Computed values

Compound; Method; Remark; Surface reaction energy ΔE, each adsorbate in its own cell [eV]
the reaction Al(CH3CH(CH3)O)(N(CH3)2)2* → Al(CH3CH(CH3)O)(N(CH3)2)* + N(CH3)2* on Al-terminated γ-TiAl(110); RPBE//rev-vdW-DF2; this method puts whole depositions too far uphill; -0.09
scission of surface-bound Mo(CH₂CHCH₂)₃(CH₂CHCH) into surface-bound Mo(CH₂CHCH₂)₃ and CH₂CHCH on Mo(110); r²SCAN+rVV10//rev-vdW-DF2; this method puts whole depositions too far uphill; -0.36
NH* + * → H* + N* on Ir(111), with * a surface site; r²SCAN+rVV10//rev-vdW-DF2; not checked against measurements; 0.14
*CH₃NCH₂ → *CH₃NCH + *H on the Hf/N-terminated HfN(100) facet; RPBE//rev-vdW-DF2; "not checked against measurements; the program warned about an electronic state"; 0.15